Compound & System & Functional & Al–P_LG distance (LG: leaving group) [Å] & Magnitude of the imaginary wavenumber [cm⁻¹] & Aluminum–chlorine separation along the forming bond [Å] & Angle between the forming bond and the leaving-group bond [°] \\
\hline
TS2 (AlCl2(H2O)-PH2 + HCl, Al–P cleavage, AlP cluster model, aq.) & 3 further explicit waters, etchant at 1 mol/L, its parts already together, a path on which the metal first binds the new group; at this point: Al-Cl forms & B3LYP-D4/C-PCM & 2.507 & 66 & 3.151 & 74 \\